With HSE06 at r2SCAN's lattice, we obtain for the Al_Zn-Ag_Zn complex in wurtzite zinc oxide (charge state +1, C1 symmetry) a mean distance from Al to 4 O neighbours (for the defect's Al) of 1.782 Å.

With RPBE at r2SCAN's lattice, we obtain for Al_Y in cubic yttrium oxide [Ia-3] (charge state +2, C2 symmetry) a mean distance from Al to 4 O neighbours (for the defect's Al) of 1.855 Å.